Crystal & Symmetry & System & Theory & Remark & Result \\
\hline
MoHO$_{2}$Br/Mo(110) adsorption system & - & - & rev-vdW-DF2 & some starts fell apart, so it may be short-lived & longest molybdenum-oxygen bond length in the adsorbate 2.23 angstrom \\
tetragonal YNi$_{2}$Ge$_{2}$ (yttrium nickel germanide) & I4/mmm & - & r2SCAN meta-GGA & not checked against measurements & product of bulk resistivity and electron mean free path for current along a, with constant mean free path 12.4 ×10⁻¹⁶ Ω m²; ρλ along the c axis at constant λ 9.43 ×10⁻¹⁶ Ω m²; orientation-averaged ρ₀λ figure of merit in the constant-mean-free-path approximation 11.2 ×10⁻¹⁶ Ω m² \\
amorphous multicomponent oxide with In, Ga and Zn cations in a mole ratio of 5:1:6 & - & O atom (neighbours Zn at 1.99 Å (which has 4 O), Zn at 2.05 Å (4 O), In at 2.12 Å (5 O), In at 2.20 Å (6 O)), defect-free, quenched sample 1, 1 eV broadening, energy scale calibrated to ZnO's measured peak & r2SCAN with half a core hole & not checked against measurements; a learned potential made the glass & cross section at the 1st of 3 maxima in the O K-edge NEXAFS spectrum 1.24 Mb; O K-edge XANES peak height (absolute cross section, 2nd of 3 peaks) 0.87 Mb; peak absorption cross section σ$_{peak}$ at the oxygen K edge (3rd peak out of 3) 0.74 Mb \\
Os2Al3 & I4/mmm & interstitial Os & PBEsol + transition-state theory with r2SCAN vibrations & the same calculation in r2SCAN missed its lab check on diffusion in compounds; its lowest form is Os on Al's site plus Al interstitial; a lower path may exist; uses lower magnetic states in which it wasn't relaxed & log10 of the basal-plane defect diffusion coefficient in cm²/s at 300 °C -6.9 \\
gaseous V(O)H2⁻ & - & triplet, anion of: dihydridooxovanadium & PBE0-D3(BJ)//ωB97X-D3(BJ) & the singlet is spin-contaminated, so the true gap is probably about twice this & singlet–triplet splitting ΔE$_{ST}$ (singlet minus triplet, no ZPE) 0.33 eV \\
surface decomposition of SiF$_{2}$I* to SiFI* + F* on the Si termination of CoSi$_{2}$(111) & - & - & harmonic transition-state theory on rev-vdW-DF2 & this method missed its lab check on barriers & lg(k$_{fwd}$/s⁻¹) at 200 °C 7.0; lg(k$_{fwd}$/s⁻¹) at 300 °C 8.0; lg(k$_{fwd}$/s⁻¹) at 400 °C 8.7; 300 °C reverse rate constant per site at unit coverages, log10(k/s⁻¹) 11.0 \\
bond-breaking step that turns adsorbed NH$_{2}$ into adsorbed NH plus hydrogen adatom on Al/Rh-terminated RhAl(110) & - & - & rev-vdW-DF2 & this method missed its lab check & forward activation barrier from the adsorbed reactant 0.96 eV \\
elementary step CH$_{2}$CHOH* + * → CH$_{2}$COH* + H* on Ni(111) & - & - & r2SCAN+rVV10//rev-vdW-DF2 & the same calculation in rev-vdW-DF2 missed its lab check & forward activation barrier from the adsorbed reactant 0.47 eV; apparent activation barrier, referenced to the gas-phase reactant -0.77 eV \\
gas-phase ion-pair formation e⁻ + Zn(OH)(iPr-amd) → Zn(iPr-amd)⁺ + OH⁻ + e⁻ & - & iPr-amd: N,N'-diisopropylacetamidinato & r2SCAN-D4//ωB97X-D3(BJ) & not checked against measurements & thermochemical reaction threshold ΔE(0 K) 8.99 eV \\
bcc W(110) / 1 atomic plane of bcc Ta(110) / bcc W(110) junction & - & listed from the bottom up, strained by up to 2.7%, close-packed rows parallel & PBEsol + Landauer transport & the same calculation in r2SCAN missed its lab check on sharp joins of pure metals; an idealized interface & specific resistance (resistance × area) 0.706 fΩ m²; R̄ 38.0 %; Landauer conductance per unit area 0.5382 ×10¹⁵ S/m² \\
clean Cu(111) surface & - & N atom (bonded to 3 Si, and to Cu of the surface) of intact adsorbed trisilylamine, coverage 1.14 per nm² & RPBE ΔSCF on r2SCAN+rVV10 geometries & its lab check passed, but had no case like this & N 1s binding energy (referenced to the Fermi level, calibrated to one measured line) 397.82 eV \\
monoclinic HfO$_{2}$ & P2$_{1}$/c & pair made of a H interstitial defect and Si on the Hf site, charge 0, spin 1/2, about C1 symmetry, nucleus: O with 1 Si at 1.67 Å and 2 Hf at 2.13 to 2.18 Å, 1.67 Å from the atom with the most spin & DD-PBE0 on HSE06 geometries & this charge is never the stable one & isotropic ¹⁷O hyperfine constant A$_{iso}$ -56.1 MHz; b(¹⁷O) in A∥ = a + 2b -13.0 MHz; ¹⁷O C$_{Q}$ -3.01 MHz; N↑ − N↓ in the atom's Voronoi cell 0.075 electrons \\